Computed values

Si on the Ru site at the coincidence interface between RuAl(110) and O-terminated α-quartz SiO2(0001), substituting on the most open Ru site, one solute atom per 1.26 nm², matched at 10:6 surface cells, rotated by 0°, SiO2 strained by 1.1% and -1% by r²SCAN (remark: not checked against measurements; an idealized interface, with no sites tried inside the SiO2; the partner has distorted; may not be fully relaxed; the host has moments that may be an artifact; the interface was relaxed in a higher electronic state) => E_seg vs. substitutional solute in bulk RuAl (E_seg < 0: segregation favored) -2.71 eV
Sn substituting for Ru at the Σ3 (112)[1-10] symmetric tilt grain boundary in CsCl-type RuAl, one solute atom per 0.87 nm² by r²SCAN (remark: not checked against measurements; the host has moments that may be an artifact) => segregation energy at the most stable site, relative to a substitutional site in bulk RuAl (negative = favorable segregation) -0.50 eV
Ti substituting for Al at the coincidence interface of RuAl(110) with Ti-terminated TiN(111), 1 solute per 1.64 nm², 13:21 surface unit cell match, twist angle 11.3°, TiN strain 1.7% and -1.2% by RPBE (remark: not checked against measurements; an idealized interface, with no sites tried inside the TiN) => segregation energy at the most stable site, relative to a substitutional site in bulk RuAl (negative = favorable segregation) 0.01 eV